## pristine monoclinic HfO$_2$(001), C atom (bonded to H and 2 C; one of 5 alike) of intact adsorbed aniline, adsorbed at a surface density of 0.95 × 10¹⁴ per cm²
r2SCAN ΔSCF on r2SCAN+rVV10 geometries results
remark: not checked against measurements; the surface is metastable, as it has a lower form
core-level C 1s binding-energy shift relative to C bonded to H and 2 C in gaseous aniline, a mean over 5 such atoms: 0.40 eV
initial-state part of the C 1s shift (relative to C bonded to H and 2 C in gaseous aniline, a mean over 5 such atoms): 1.32 eV
final-state (screening) part of the C 1s shift (relative to C bonded to H and 2 C in gaseous aniline, a mean over 5 such atoms): -0.92 eV

## reaction Rh(acac)(cod)* → Rh(CH3C(O)CHC(CH2)O)(cod)* + H* on Rh(111) precovered with 23.5 B per nm², 1.57 nm² cell, acac: acetylacetonate, cod: 1,5-cyclooctadiene
harmonic transition-state theory on rev-vdW-DF2 results
remark: this method missed its lab check on clean surfaces' barriers; the surface itself rearranges; an adsorbed state may be short-lived; the layer has a lower arrangement that the search missed; the search may have missed a lower arrangement of the layer; may be too fast, as any rise to the separated fragments isn't counted
base-10 logarithm of the forward reaction rate constant in s⁻¹ at 200 °C: 0.9
base-10 logarithm of the forward reaction rate constant in s⁻¹ at 300 °C: 2.8
base-10 logarithm of the forward reaction rate constant in s⁻¹ at 400 °C: 4.2

## cubic diamond (C), Mg$_{\mathrm{C}}$-Si$_{\mathrm{C}}$ pair, net charge 0 e
r²SCAN results
remark: such values missed their lab check; one k-point can split like atoms by about 0.3 eV
C 1s core-electron binding energy shift ΔCEBE referenced to defect-free bulk (initial-state model, mean of 3 atoms at a distance of 1.7 Å from the defect centre): -1.33 eV
initial-state C 1s core-level binding-energy shift relative to the perfect crystal, averaged over 3 atoms 2.6 Å from the defect center (3rd highest value among 3 site types at that distance): -1.55 eV
mean initial-state C 1s binding energy shift from the pristine crystal for 2 atoms at 2.6 Å from the defect centre, 2nd highest in value of 3 inequivalent sets there: -0.20 eV
mean initial-state C 1s core-level shift (ΔBE) from the perfect lattice for 3 atoms in the shell 2.6 Å from the defect center, highest in value of the shell's 3 environments: 0.95 eV
C 1s core-electron binding energy shift ΔCEBE referenced to defect-free bulk (initial-state model, mean of 3 atoms at a distance of 3.0 Å from the defect centre): 0.90 eV

## the gas-phase ligand exchange PtH2(CH3)Cp + SiH4 → PtH3Cp + SiH3CH3
ωB97X-D3(BJ) results
Δ$_r$S(298 K, 1 bar): 28.8 J/(mol K)
change in zero-point energy on reaction: 1.2 kJ/mol